Crystal & Space group & Theory & Formation energy per atom [eV/atom] \\
\hline
monoclinic Li$_{17}$MnTiTa$_{17}$O$_{36}$ & Cm, #8 & r2SCAN & -2.53 \\